Calculated properties

| formula | space group | system | theory | remark | formation energy [eV] |
|---|---|---|---|---|---|
| LaY2Cu2Al7 | C2/m, #12 | neutral Al vacancy (7-fold site), 36-atom simulation cell, with respect to the elemental phases | DFT-PBEsol | - | 2.24 |
| Sr2GaTaO6 | Fm-3m, #225 | neutral Sr vacancy, 40-atom simulation cell, with respect to the elemental phases | r2SCAN+D3(BJ) | - | 9.94 |
| Ti6NO | P-31c, #163 | neutral B at an interstitial site, 64-atom simulation cell, with respect to the elemental phases | DFT-PBEsol | - | -0.70 |
| Nb2W2S5Se3 | Cm | neutral Se vacancy (site 3 of 3), 24-atom cell, from the pure elements | PET-OMat-S (machine-learned potential) | doubtful: it includes the strain energy of another functional's geometry | 3.10 |
| Ru3NiAl4 | I4/mmm, #139 | neutral Ru-on-Ni antisite defect, 32-atom simulation cell, with respect to the elemental phases | PET-OMat-S (machine-learned potential) | - | 0.39 |
| SnGe | R3m | neutral Ge vacancy (site 1 of 4), 32-atom cell, Sn-rich | DFT-r2SCAN | - | 1.91 |
| Ti4RhPd | P4/mmm, #123 | neutral Ti vacancy (next to 1 Pd, 4 Rh and 9 Ti), 54-atom simulation cell, with respect to the elemental phases | DFT-PBEsol | doubtful | 3.35 |
| Ru4Ir | R-3m, #166 | neutral Ir vacancy, Ru-rich limit, 35-atom supercell | DFT-HSE06 | doubtful: it includes the strain energy of another functional's geometry | 3.41 |
| TaPt2SSe5 | Cm, #8 | neutral Pt vacancy (next to 1 S and 5 Se), 36-atom simulation cell, with respect to the elemental phases | BEEF-vdW | doubtful: it includes the strain energy of another functional's geometry | 0.86 |
| Zr6C5 | C2/m, #12 | neutral B at an interstitial site, C-rich limit, 33-atom supercell | DFT (LDA) | doubtful: it includes the strain energy of another functional's geometry | -0.28 |
| Sc3ZrO | Cm, #8 | neutral Zr vacancy (12-fold site), 30-atom simulation cell, with respect to the elemental phases | PET-OMAD-S (machine-learned potential) | - | 1.84 |
| GeSi7C7Sn | Cm, #8 | neutral Si vacancy (site 4 of 7), 48-atom simulation cell, with respect to the elemental phases | DFT-HSE06 | doubtful: it includes the strain energy of another functional's geometry | 1.55 |